Computed values

amorphous In-Ga oxide (In:Ga = 2:1), O atom (bonded to 3 In and 1 Ga; 3.23 Å from the defect) at an O vacancy (charge 0; the missing O was bonded to 1 In and 2 Ga; nearest metals Ga at 2.0 Å, In at 2.1 Å, Ga at 2.3 Å, In at 2.4 Å and In at 3.2 Å)
functional: r²SCAN
remark: not checked against measurements; a learned potential made the glass; with the core hole its sign may differ
ΔE_B(O 1s, initial state) with respect to the pristine-film O average: 0.24 eV
O 1s BE shift (initial state only, same atom, defective minus pristine): 0.17 eV

underdense amorphous InGaZnO4 of density 5.24 g/cm³, O atom (bonded to 3 In and 1 Zn; 2.81 Å from the defect) at an O vacancy holding one H (charge +1; as H on metal; the missing O was bonded to 2 In and 1 Zn; nearest metals In at 2.0 Å, In at 2.1 Å, Zn at 2.2 Å, Zn at 3.1 Å and Ga at 3.2 Å)
functional: r²SCAN
remark: not checked against measurements; a learned potential made the glass; without the cell's charged background, about 0.2 eV higher per unit of positive charge; with the core hole its sign may differ
ΔE_B(O 1s, initial state) with respect to the pristine-film O average: -0.27 eV
O 1s BE shift (initial state only, same atom, defective minus pristine): 0.03 eV

indium zinc oxide (amorphous, 1 In per 2 Zn), O atom (bonded to 3 In and 1 Zn; 3.15 Å from the defect) at interstitial H (charge +1; as a hydroxyl; nearest metals Zn at 2.3 Å, Zn at 2.4 Å, In at 2.4 Å, Zn at 2.4 Å and In at 2.8 Å)
functional: r²SCAN
remark: not checked against measurements; a learned potential made the glass; without the cell's charged background, about 0.2 eV higher per unit of positive charge; with the core hole its sign may differ
ΔE_B(O 1s, initial state) with respect to the pristine-film O average: 0.22 eV
O 1s BE shift (initial state only, same atom, defective minus pristine): 0.23 eV

amorphous In-Ga-Zn oxide (In:Ga:Zn = 4:2:3), O atom (neighbours Zn at 2.09 Å (which has 3 O), In at 2.12 Å (5 O), In at 2.15 Å (6 O), In at 2.20 Å (6 O); 2.58 Å from the defect) at an O vacancy holding one H (charge +1; as H on metal; the missing O was bonded to 1 In, 1 Ga and 2 Zn; nearest metals Zn at 1.8 Å, Zn at 2.1 Å, In at 2.5 Å, Ga at 2.9 Å and Zn at 3.4 Å)
functional: r²SCAN
remark: not checked against measurements; a learned potential made the glass; without the cell's charged background, about 0.2 eV higher per unit of positive charge; with the core hole its sign may differ
ΔE_B(O 1s, initial state) with respect to the pristine-film O average: 0.42 eV
O 1s BE shift (initial state only, same atom, defective minus pristine): 0.35 eV